TiMg4N4 (space group P-1) by AMSET without the carriers' screening of phonons (r2SCAN's bands fitted to HSE06's, with spin-orbit coupling) => mobility of holes at 900 K by AMSET 1 cm²/(V s), peak power factor with holes at 900 K by AMSET 3.2 μW/(cm K²), Seebeck coefficient with 10¹⁹ holes per cm³ at 900 K by AMSET 605 μV/K, peak figure of merit with holes at 900 K for an assumed lattice 0.27, mobility of holes at 900 K by AMSET along the second-best axis 0.0 cm²/(V s), rate at which polar phonons scatter holes in the pure crystal at 900 K 493.1 per ps